Simulation summary

Crystal; Space group; System; Functional; Remark; Result
3C-silicon carbide; -; B interstitial (B_i), net charge +1 e; PBEsol; from a small supercell, whose images affect the defect strongly; "B–C distance to the 3 nearest C neighbors 1.68 Å; spring constant along the B–C axis for each of the 3 nearest C atoms 6.7 eV/Å²; B–Si distance to the 3 nearest Si neighbors 2.00 Å; spring constant along the B–Si axis for each of the 3 nearest Si atoms 9.5 eV/Å²"
C; Fd-3m; interstitial B, neutral, 1 unpaired electron; PBEsol; from a small supercell, whose images affect the defect strongly; "interatomic distance r(B–C) to the 4th closest C atom 1.64 Å; bond-stretching force constant k between B and its 4th closest C atom 9.3 eV/Å²; interatomic distance r(B–C) to the 5th closest C atom 2.01 Å; bond-stretching force constant k between B and its 5th closest C atom 0.0 eV/Å²"